Compound	Symmetry	System	Method	Remark	Result
HfZr2Rh	#123	-	HISS	-	calculated band gap 0.0 eV
CaSc2SnO6	R3	-	DFT-PBEsol	-	volume 12 Å³ per atom
MgScNi4	#216	-	MACE-MPA-0 (machine-learned potential)	without LO-TO splitting	top optical phonon 280 cm⁻¹
HfSnO4	#88	-	DFT-r2SCAN	-	highest zone-centre vibration of the computed cell 737.3 cm⁻¹
TaPd	#129	-	DFT-r2SCAN	without LO-TO splitting	top optical phonon 196 cm⁻¹
BeGeSb2	#122	-	DFT-PBEsol	-	energy of formation 0.1 eV per atom
TiCuZnGe	#47	-	DFT-PBEsol	-	transverse speed of sound in a polycrystal 3.151 km/s; elastic Debye temperature 434.8 K
In4AlGaP2Sb4	P1	-	DFT-HSE06	-	mean electron mass 0.06 electron masses
ZrMo2N3	P4/nmm	-	DFT-HSE06	-	energy of formation -0.7 eV per atom
Au5Ag	P-62m	+0.75% shear strain between [0001] and [11-20]	DFT-PBEsol	without LO-TO splitting	top optical phonon 155 cm⁻¹
defect chalcopyrite MnGa2S4	-	+3% biaxial strain in the (001) plane	MGGAC	-	largest spin moment on one atom 4.485 μB
RbScZnBr6	#149	-	MACE-MPA-0 (machine-learned potential)	without LO-TO splitting	top optical phonon 251 cm⁻¹